DFT results

Ga$_2$AuPd in P4/mmm was studied in DFT-HSE06, where its elastic stiffness coefficient c$_{33}$ equals 140.9 GPa, its elastic stiffness coefficient c$_{44}$ equals 19.77 GPa, its VRH Poisson's ratio equals 0.436, its polycrystalline longitudinal elastic wave velocity v$_l$ equals 3.548 km/s, its isotropic aggregate V$_S$ equals 1.191 km/s and its elastic-constant Debye temperature T$_D$ equals 161.0 K.

Within DFT-HSE06, ZrMoV$_2$N$_4$ in P-6m2 is found to have an elastic stiffness coefficient c$_{33}$ of 649.5 GPa, an elastic stiffness coefficient c$_{44}$ of 208.3 GPa, a VRH Poisson's ratio of 0.272, a polycrystalline longitudinal elastic wave velocity v$_l$ of 8.709 km/s, an isotropic aggregate V$_S$ of 4.872 km/s and an elastic-constant Debye temperature T$_D$ of 757.3 K.

Hg$_2$Pd$_5$Mg in I4/mmm was studied in DFT-PBEsol, where its elastic stiffness coefficient c$_{33}$ equals 162.9 GPa, its elastic stiffness coefficient c$_{44}$ equals 88.29 GPa, its VRH Poisson's ratio equals 0.365, its polycrystalline longitudinal elastic wave velocity v$_l$ equals 4.084 km/s, its isotropic aggregate V$_S$ equals 1.885 km/s and its elastic-constant Debye temperature T$_D$ equals 251.1 K.

Within DFT-PBEsol, MgZrTe2 in P63/mmc is found to have an elastic stiffness coefficient c$_{33}$ of 117.8 GPa, an elastic stiffness coefficient c$_{44}$ of 50.68 GPa, a VRH Poisson's ratio of 0.280, a polycrystalline longitudinal elastic wave velocity v$_l$ of 4.339 km/s, an isotropic aggregate V$_S$ of 2.401 km/s and an elastic-constant Debye temperature T$_D$ of 273.5 K.

Within DFT-PBEsol, Ga$_3$CoSc$_3$Ge$_2$ in P-62m is found to have an elastic stiffness coefficient c$_{33}$ of 202.4 GPa, an elastic stiffness coefficient c$_{44}$ of 97.35 GPa, a VRH Poisson's ratio of 0.213, a polycrystalline longitudinal elastic wave velocity v$_l$ of 5.828 km/s, an isotropic aggregate V$_S$ of 3.518 km/s and an elastic-constant Debye temperature T$_D$ of 456.7 K.

TiPd2O6 in P-31m was studied in DFT-PBEsol, where its elastic stiffness coefficient c$_{33}$ equals 237.3 GPa, its elastic stiffness coefficient c$_{44}$ equals 148.7 GPa, its VRH Poisson's ratio equals 0.295, its polycrystalline longitudinal elastic wave velocity v$_l$ equals 7.555 km/s, its isotropic aggregate V$_S$ equals 4.072 km/s and its elastic-constant Debye temperature T$_D$ equals 621.8 K.

AuCuLaGe$_2$ in I-4m2 was studied in DFT-HSE06, where its elastic stiffness coefficient c$_{33}$ equals 166.3 GPa, its elastic stiffness coefficient c$_{44}$ equals 62.59 GPa, its VRH Poisson's ratio equals 0.267, its polycrystalline longitudinal elastic wave velocity v$_l$ equals 4.318 km/s, its isotropic aggregate V$_S$ equals 2.435 km/s and its elastic-constant Debye temperature T$_D$ equals 299.3 K.

D1a Ni$_4$W was studied in DFT-HSE06, where its elastic stiffness coefficient c$_{33}$ equals 346.6 GPa, its elastic stiffness coefficient c$_{44}$ equals 147.1 GPa, its VRH Poisson's ratio equals 0.323, its polycrystalline longitudinal elastic wave velocity v$_l$ equals 5.664 km/s, its isotropic aggregate V$_S$ equals 2.899 km/s and its elastic-constant Debye temperature T$_D$ equals 430.8 K.

Within DFT-r2SCAN, AgRu$_3$Ti$_8$ in P4/mmm is found to have an elastic stiffness coefficient c$_{33}$ of 209.6 GPa, an elastic stiffness coefficient c$_{44}$ of 81.57 GPa, a VRH Poisson's ratio of 0.282, a polycrystalline longitudinal elastic wave velocity v$_l$ of 6.086 km/s, an isotropic aggregate V$_S$ of 3.353 km/s and an elastic-constant Debye temperature T$_D$ of 444.3 K.

Within DFT-PBEsol, Sn$_3$La$_4$ in R-3 is found to have an elastic stiffness coefficient c$_{33}$ of 52.88 GPa, an elastic stiffness coefficient c$_{44}$ of 29.04 GPa, a VRH Poisson's ratio of 0.314, a polycrystalline longitudinal elastic wave velocity v$_l$ of 3.288 km/s, an isotropic aggregate V$_S$ of 1.711 km/s and an elastic-constant Debye temperature T$_D$ of 179.9 K.

Within DFT-r2SCAN, Pd$_2$Pt$_2$Ba$_2$As$_3$ in I-4m2 is found to have an elastic stiffness coefficient c$_{33}$ of 158.9 GPa, an elastic stiffness coefficient c$_{44}$ of 38.23 GPa, a VRH Poisson's ratio of 0.327, a polycrystalline longitudinal elastic wave velocity v$_l$ of 3.958 km/s, an isotropic aggregate V$_S$ of 2.006 km/s and an elastic-constant Debye temperature T$_D$ of 238.4 K.

Within rev-vdW-DF2, COSe in R3m is found to have an elastic stiffness coefficient c$_{33}$ of 27.36 GPa, an elastic stiffness coefficient c$_{44}$ of 2.71 GPa and a VRH Poisson's ratio of 0.236.